Computed values

Crystal & Space group & Case & Method & Remark & Result & measured \\
\hline
zirconium disilicide(111) slab & Cmcm & outer planes as cut: Si/Zr/Zr/Si at depths of 0.0/0.1/0.9/1.0 Å, axes: 3.7 × 14.8 × 3.7 Å & optB88-vdW//rev-vdW-DF2 & not checked against measurements & work function φ 4.14 eV & ZrSi2 (Cmcm): work function = 3.95 eV \\
Si(100)-(2×1) with two Cl per dimer, one on each dimer atom & - & SiH4 adsorbed, 1.18 nm² cell & transition-state theory on ωB97M-V//r²SCAN+rVV10 & not checked against measurements & k$_B$ T² d ln k$_{des}$/dT for molecular desorption at 250 °C 0.03 eV; log10 of the rate coefficient for molecular desorption in s⁻¹ at 150 °C 12.6; log10 of the rate coefficient for molecular desorption in s⁻¹ at 250 °C 12.7; log10 of the rate coefficient for molecular desorption in s⁻¹ at 350 °C 12.7; log10 of the rate coefficient for molecular desorption in s⁻¹ at 450 °C 12.7 & - \\
reaction star-C4* → CCC* + C* on Ni/Si-terminated NiSi(111) & - & star-C4: three bare carbon atoms around a fourth & harmonic transition-state theory on rev-vdW-DF2 & this method missed its lab check on barriers; the surface itself rearranges & log10(k$_f$/s⁻¹) at 200 °C -0.2; log10(k$_f$/s⁻¹) at 300 °C 2.2; log10(k$_f$/s⁻¹) at 400 °C 3.9; log10 of the site-normalized backward rate constant in s⁻¹ at unit coverages, 300 °C -5.4 & - \\
amorphous InGaZnO$_4$ (a-InGaZnO$_4$) & - & O atom (bonded to 1 In and 3 Zn; 3.82 Å from the defect) at interstitial H (charge -1; as H on metal; nearest metals Zn at 1.6 Å, Zn at 1.7 Å, Zn at 3.0 Å, Ga at 3.1 Å and Zn at 3.2 Å) & DFT (r2SCAN) & not checked against measurements; a learned potential made the glass; usually not the lowest form at this charge; without the cell's charged background, about 0.2 eV higher per unit of positive charge; with the core hole its sign may differ & initial-state chemical shift of the O 1s binding energy from its mean in the defect-free film 0.20 eV; O 1s binding energy shift in the initial-state approximation, relative to the same atom without the defect -0.01 eV & - \\
H$_2$O* + F* → HF* + OH* on Al-terminated θ-CuAl$_2$(001) & - & - & r²SCAN+rVV10//rev-vdW-DF2 & the same calculation in rev-vdW-DF2 missed its lab check; a lower minimum lies just before the saddle & activation energy relative to the separately adsorbed reactants 0.54 eV & - \\
clean Mo(110) & - & reaction MoCp2H2 → C10H11Mo* + H* (by C-H scission; MoCp2H2 = bis(cyclopentadienyl)dihydridomolybdenum) at a full inhibitor layer of butanethiol (bound by BuSH → C4H9S* + ½ H2; 5.9 per nm²), less one molecule per cell,, 1.54 nm² cell, gas at 10 Pa & transition-state theory on rev-vdW-DF2//r²SCAN+rVV10 & not checked against measurements; from a constrained structure, not a true saddle; the inhibitors move aside, over an unknown barrier; the top may be a constrained point on the way into the layer; with estimated vibrations & Arrhenius E$_a$ of the reaction from the adsorbed state at 250 °C 1.32 eV; log10 of the first-order rate constant for reaction of the adsorbed species, in s⁻¹, at 250 °C -0.7; log10 k$_r$ (reverse reaction, k$_r$ in s⁻¹) at 250 °C 7.8; log10 of the probability of reaction per gas-surface collision at 250 °C -14.2 & - \\
rupture of the boron–oxygen bond of B(OH)$_2$–OSi(OH)$_3$, a molecular model of borosilicate glass, through H$_3$O⁺-mediated acid hydrolysis in water & - & no further explicit waters, etchant at 1 mol/L, associative path & PBE0-D3(BJ)/SMD//B3LYP-D4 & this method missed its lab check; in ωB97M-V/SMD it lies below a neighboring minimum, so is no barrier from that side; with so few waters the separated reactants lie too high, so the etchant seems too reactive & ΔG of TS2 vs. separated reactants (B–O cleavage, 25 °C) 49.6 kJ mol⁻¹ & - \\
clean W(110) & - & reaction HfCl4 → HfCl3* + Cl* at a full inhibitor layer of butylphosphonic acid (bound by BuPO3H2 → PC4H10O3* + ½ H2; 5.4 per nm²), less one molecule per cell,, 1.48 nm² cell & r²SCAN+rVV10 & the inhibitors move aside, over an unknown barrier; the reference layer relaxed to a lower form & Bader atomic charge of the Hf atom taking part in the reaction, at the transition state 2.12 e; Bader atomic charge of the Cl atom taking part in the reaction, at the transition state -0.62 e & - \\